Simulation summary

Calculations on the (10-10) rhombohedral ordered K<sub>2.5</sub>Li<sub>0.5</sub>Sb surface [R-3m] (8.6 Å thick layer) with SG4 yield an E<sub>vac</sub> − E<sub>F</sub> of 2.31 eV.